First-principles data

With r2SCAN+rVV10, we obtain for the (101) facet of RuSb in #62 a work function of 4.75 eV.
Calculations on LiCeZnAs₂ in #156 with r2SCAN+rVV10 yield a bulk modulus of 65 GPa.
With G₀W₀@r2SCAN (with r2SCAN's spin-orbit coupling added), we obtain for BaZrN2 in P4/nmm a calculated least direct gap by G0W0 with spin-orbit coupling of 2.16 eV and a calculated excess of the least direct gap over the band gap by G0W0 with spin-orbit coupling of 0.00 eV.
Calculations on TbHfON in #160 with r²SCAN yield a shear modulus of 104 GPa and a Young's modulus of 264 GPa.
Calculations on the (010) facet of Tl₂Ag₂GeTe₄ in #42 with r²SCAN yield a surface energy of 0.13 J/m².
With r²SCAN, we obtain for KZnP in #194 an electronic permittivity by r2SCAN of 6.86.
With r²SCAN, we obtain for Ti3Sn in Cmcm an energy of the cheapest swap of two unlike atoms of 1.62 eV.
With derived from HSE06, and from the study of doping limits (r2SCAN, against HSE06's band edges), we obtain for pyrochlore cadmium pyrotantalate a span between the two doping limits of 2.33 eV.
Calculations on Sr₃Ga₂O₆ in #167 with r²SCAN (remark: with most of the surface rearranged) yield an elongation of the equilibrium shape of 1, a flatness of the equilibrium shape of 1.21, a share of the equilibrium shape on its main form of face of 63 %, a mean surface energy of the equilibrium shape of 1.00 J/m², a formation energy of a 5 nm particle of -2.505 eV per atom and a sphericity of the equilibrium shape of 0.94.
With r2SCAN+U, we obtain for Y16TaMo15O48 in P-1 a density of 6.40 g/cm³ and an energy above competing phases of 44 meV/atom.
Calculations on tantalum trisulfide in #12 with r2SCAN+rVV10 yield an energy of formation of -0.96 eV per atom.
With HSE, we obtain for In6WO12 in R-3 a net moment of 0.00 μB per atom.
With r²SCAN, we obtain for Cu₃Au₄In in #139 an energy of formation of -0.08 eV per atom.
With r²SCAN, we obtain for CaSnO3 in Pnma an elongation of the equilibrium shape of 1.03, a flatness of the equilibrium shape of 1.02, a share of the equilibrium shape on its main form of face of 41 %, a mean surface energy of the equilibrium shape of 1.46 J/m², a formation energy of a 5 nm particle of -2.357 eV per atom and a sphericity of the equilibrium shape of 0.944.
Calculations on ordered Cd₀.₈Zn₀.₂S in #160 with HSE06 with spin-orbit coupling where it matters, at 300 K yield a density-of-states mass of the holes in HSE06 of 1.20 mₑ.
Calculations on titanium monoantimonide in #225 with r²SCAN yield a shear modulus of 44 GPa and a Young's modulus of 113 GPa.